Task: estimate the PBEsol result for Ti substituting for Sc (next to 5 Cl and 1 Co) in Sc7CoCl12 (space group R-3) (1 in 14).
Answer: energy of substitution 1.08 eV

Q: What does r²SCAN give for P on the N site (P_N) (site 3 of 3) in Hf3Zr2TiN6 (space group P-3m1, trigonal) (1 of 24 replaced) (remark: doubtful)?
A: The energy of substitution is 2.96 eV.

Q: What does vdW-DF-cx give for Lu substituting for Nb (site 2 of 2) in NbSe2 (space group P63/mmc) (1 in 12) (remark: doubtful: it includes the strain energy of another functional's geometry)?
A: The energy of substitution is -0.54 eV.

Q: What does LDA give for Ca on the Ba site (Ca_Ba) (site 2 of 2) in 9R-BaRuO3 (1 of 6 replaced) (remark: doubtful: it includes the strain energy of another functional's geometry)?
A: The energy of substitution is 0.99 eV.